First-principles data

According to HSE06 on r²SCAN geometries, an O atom (bonded to 2 In, 1 Ga and 1 Zn; 2.57 Å from the defect) at an O vacancy holding two H (charge +2; as one H on metal and a hydroxyl; the missing O was bonded to 3 In and 1 Zn; nearest metals Zn at 1.7 Å, In at 2.2 Å, In at 2.3 Å, In at 2.5 Å and Zn at 3.0 Å) in InGaZnO4 with an amorphous structure (remark: such values missed their lab check; a learned potential made the glass) has a quadrupole coupling C_Q of ¹⁷O of 3.98 MHz. At the HSE06 on r²SCAN geometries level, an O atom (bonded to 4 Zn at 1.89 to 1.96 Å) in amorphous gallium-zinc oxide (1:5 Ga:Zn) (no defects, quench #1) (remark: such values missed their lab check; a learned potential made the glass) shows a quadrupole coupling C_Q of ¹⁷O of -1.27 MHz. According to DFT (r2SCAN), an O atom (bonded to 1 In, 2 Ga and 1 Zn at 1.89 to 2.61 Å) in amorphous In-Ga-Zn oxide (In:Ga:Zn = 4:2:3) (defect-free, quenched sample 2) (remark: such values missed their lab check; a learned potential made the glass) has a quadrupole coupling C_Q of ¹⁷O of -3.37 MHz and a field-gradient asymmetry η of 0.86. According to LAK on r²SCAN geometries, an O atom (bonded to 2 In and 2 Zn; to 2 In and 1 Zn without the defect; 3.09 Å from the defect) at an O vacancy (charge 0; the missing O was bonded to 2 In, 1 Ga and 1 Zn; nearest metals Ga at 1.6 Å, In at 1.8 Å, Zn at 2.3 Å, In at 2.7 Å and In at 3.5 Å) in amorphous multicomponent oxide with In, Ga and Zn cations in a mole ratio of 5:1:6 (remark: such values missed their lab check; a learned potential made the glass) has a quadrupole coupling C_Q of ¹⁷O of -3.82 MHz. At the DFT (r2SCAN) level, an O atom (bonded to 2 In and 1 Ga; 2.83 Å from the defect) at an O vacancy holding one H (charge +1; as H on metal; the missing O was bonded to 3 In and 1 Zn; nearest metals In at 1.9 Å, In at 2.5 Å, Zn at 2.6 Å, In at 2.7 Å and In at 3.3 Å) in amorphous multicomponent oxide with In, Ga and Zn cations in a mole ratio of 2:1:1 (remark: such values missed their lab check; a learned potential made the glass; includes a lasting rearrangement of the glass) shows a quadrupole coupling C_Q of ¹⁷O of 3.77 MHz and a field-gradient asymmetry η of 0.39. At the DFT (r2SCAN) level, an O atom (bonded to 2 In and 2 Zn at 1.98 to 2.34 Å) in amorphous multicomponent oxide with In, Ga and Zn cations in a mole ratio of 3:1:2 (no defects, quench #4) (remark: such values missed their lab check; a learned potential made the glass) shows a quadrupole coupling C_Q of ¹⁷O of -3.23 MHz and a field-gradient asymmetry η of 0.51. According to DFT (r2SCAN), an O atom (bonded to 4 In at 2.15 to 2.26 Å) in amorphous multicomponent oxide with In, Ga and Zn cations in a mole ratio of 10:1:1 (no defects, quench #1) (remark: such values missed their lab check; a learned potential made the glass) has a quadrupole coupling C_Q of ¹⁷O of 1.81 MHz and a field-gradient asymmetry η of 0.58. At the HSE06 on r²SCAN geometries level, an O atom (bonded to 1 In and 3 Zn; to 1 In and 4 Zn without the defect; 2.96 Å from the defect) at interstitial H (charge -1; as a hydroxyl; nearest metals Zn at 2.2 Å, Zn at 2.3 Å, In at 2.5 Å, In at 2.6 Å and In at 2.6 Å) in amorphous indium-zinc oxide (1:3 In:Zn) (remark: such values missed their lab check; a learned potential made the glass; it may ionize in a larger cell; metals trap two of the electrons, and in HSE06 such forms are almost never as stable as charge +1; includes a lasting rearrangement of the glass) shows a quadrupole coupling C_Q of ¹⁷O of 2.13 MHz.